DFT results

HSE06 on r2SCAN geometries gives an In atom (bonded to 5 O; 3.68 Å from the defect) at an O vacancy (charge +2; the missing O was bonded to 1 Ga and 3 Zn; nearest metals Zn at 1.8 Å, Ga at 2.0 Å, Zn at 2.8 Å, Zn at 2.8 Å and In at 3.5 Å) in amorphous InGaZnO4 of low density (5.24 g/cm³) (remark: such values missed their lab check, which had only other elements; a learned potential made the glass; includes a lasting rearrangement of the glass; the sign means little, as η is near 1) a quadrupole coupling C_Q of ¹¹⁵In of -138 MHz.